According to r2SCAN meta-GGA, Fe4Ga11Ge (iron gallium germanide) (P2/m) has a maximum on-site magnetic moment of 0.92 μ_B, a magnetization of 0.00 T, an unsigned degree of spin polarisation at E_F of 0.00 % and an E(lowest non-FM order) − E(FM) of -11 meV per magnetic atom.
At the r2SCAN+rVV10 level, the (001) surface plane of CsHg2Cl5 (cesium mercury chloride) (P2_1/m) shows an ionization potential of 7.0 eV.